First-principles data

Q: What does DFT (PBEsol) give for the hexagonal TiHfGe(10-10) surface (P-62m) (slab thickness = 18.2 Å)?
A: The γ<sub>surf</sub> is 2.5 J m-2.

Task: estimate the DFT (PBEsol) result for a neutral vacant Y site in hexagonal ZnCuAgY<sub>3</sub>Mg<sub>3</sub> (P-6) (27-atom cell, μ<sub>i</sub> = μ<sub>i</sub>(pure element)).
Answer: E<sub>form</sub> 2.5 eV

Task: estimate the WC result for Ca2MgPAs (Cmc21) (remark: doubtful: it includes the strain energy of another functional's geometry).
Answer: E<sub>form</sub> -1.1 eV atom⁻¹

Task: estimate the AM05 result for a slab cut parallel to the (0001) plane of NiLi<sub>2</sub>O<sub>2</sub> (thickness of about 10 Å, with substitution of the outermost Li by Cu).
Answer: E<sub>vac</sub> − E<sub>F</sub> 3.8 eV

Q: What does rVV10 give for a nanosheet of monoclinic HfSbS<sub>4</sub> (C2/m) (number of layers: 1)?
A: The electronic density of states near the Fermi level (within about 0.2 eV) is 0.345 states/eV per atom.

Task: estimate the MACE-MPA-0 (machine-learned potential) result for cubic RuMnTiHf (F-43m).
Answer: cell volume per atom 15 A^3/atom

Task: estimate the r²SCAN+D3(BJ) result for a nanosheet of monoclinic WTa<sub>3</sub>Se<sub>8</sub> (Cm) (number of layers: 1).
Answer: E<sub>vac</sub> − E<sub>F</sub> 5.5 eV

Task: estimate the r²SCAN+SOC result for tetragonal Cu<sub>9</sub>Pd<sub>2</sub>Pt (P4/mmm).
Answer: electronic density of states near the Fermi level (within about 0.4 eV) 0.391 states/eV per atom

Q: What does MS1 give for trigonal Mo<sub>4</sub>Ti<sub>4</sub>C<sub>3</sub>N<sub>5</sub> (P3m1)?
A: The electronic density of states near the Fermi level (within about 0.4 eV) is 0.470 states/eV per atom.

Task: estimate the PET-OMAD-S (machine-learned potential) result for monoclinic ordered Zn<sub>0.75</sub>Hg<sub>0.25</sub>Se<sub>0.5</sub>Te<sub>0.5</sub> (Cm).
Answer: v<sub>t</sub> (polycrystal) 1.829 km s⁻¹ and elastic-constant Debye temperature T<sub>D</sub> 204.5 K

Q: What does DFT (PBEsol) give for NiPd2Sn4 (P1)?
A: The electronic density of states near the Fermi level (within about 0.4 eV) is 0.409 states/eV per atom and the mixing enthalpy with respect to C2/m Ni<sub>3</sub>Sn<sub>4</sub> and C2/m Pd<sub>3</sub>Sn<sub>4</sub> is 11.43 meV per atom.

Q: What does HISS give for the monoclinic SnPb<sub>4</sub>Se<sub>2</sub>Te<sub>3</sub>(010) surface (C2/m) (slab thickness = 8.9 Å)?
A: The calculated band-gap energy is 1.5 eV.